Computed values

AlCoIrSc (I-4m2) was studied in PBEsol+DMFT, where its largest lasting magnetic moment of any d shell in the paramagnetic regime equals 0.113 Bohr magnetons, its maximum instantaneous local moment of a d shell equals 1.413 Bohr magnetons and its quasiparticle mass enhancement 1/Z equals 1.292.
Within r2SCAN, MgNb2O6 (P21/c) is found to have a crystal density of 4.724 g/cm^3, a mean nearest-neighbour distance of 1.902 Å, an a-axis length of 5.229 Å, a lattice constant b of 4.779 Å, a lattice constant c of 9.950 Å and a β (conventional cell) of 120.1 deg. As measured, MgNb2O6 (magnocolumbite, Pbcn) has a density of 4.99 g/cm³.
Within r2SCAN, BaO3Se (P21/m) is found to have a lowest ω_opt(Γ) (< 0 if imaginary) of 69.87 cm-1, a mean phonon thermal conductivity κ_ph at a temperature of 300 K of 2.085 W m-1 K-1 and an average lattice thermal conductivity of the isotopically pure crystal at 300 K of 2.102 W m-1 K-1.
AsNbO6Sn (P312) was studied in PBEsol (remark: without LO-TO splitting), where its highest Γ-point phonon frequency equals 741 cm-1.